At the HISS level, a regular Si-O bond near the interface of HfO2/nitrided SiO2 on Si(001) (1.4 Å into the amorphous SiO2 from interface 2, the first interface of SiO2 with HfO2, total charge 0, reaction: Si-O + H2O → Si-OH + H-O) (remark: one path at one site in one model; not checked against measurements) shows a reverse barrier of 0.38 eV. At the HSE06 hybrid DFT level, C$_\text{Si}$–Co$_\text{i}$ in silicon (M$_{tot}$ = 2 μ_B at q = +1, M$_{tot}$ = 1 μ_B at q = 0) (remark: the pair isn't bound at some charges; such values missed their lab check) shows a relaxation energy (charge +1, from the geometry of charge 0) of 0.30 eV, a Huang Rhys factor (charge +1, from the geometry of charge 0) of 14, an effective phonon energy (charge +1, along the +1/0 configuration coordinate) of 21 meV, a relaxation energy (charge 0, from the geometry of charge +1) of 0.37 eV, a Huang Rhys factor (charge 0, from the geometry of charge +1) of 15 and an effective phonon energy (charge 0, along the +1/0 configuration coordinate) of 25 meV. According to rev-vdW-DF2, the band of the O-H stretch of OH bonded to two Al (2 modes per cell) at the reacting site after the step O-H* + O-SiMe2(NMe2)* → (O)2SiMe2* + HNMe2 (earlier: SiMe2(NMe2)2 binds at O-H and loses NMe2 as HNMe2) on hydroxylated α-Al$_2$O$_3$(0001) with a bridging OH density of 15.3 nm⁻² (1.4 nm² per periodic cell) (remark: not checked against measurements; the product may have lower forms) has an infrared intensity (per cell, field normal to the surface) of 18 km/mol. At the HSE06 on r²SCAN geometries level, an In atom (bonded to 6 O; 2.71 Å from the defect) at interstitial H (charge +1; as a hydroxyl; nearest metals In at 2.7 Å, Zn at 2.9 Å, In at 3.0 Å, Zn at 3.0 Å and In at 3.0 Å) in amorphous In-Ga-Zn oxide (In:Ga:Zn = 2:2:1) (remark: such values missed their lab check, which had only other elements; a learned potential made the glass; includes a lasting rearrangement of the glass) shows a quadrupole coupling C_Q of ¹¹⁵In of -231 MHz.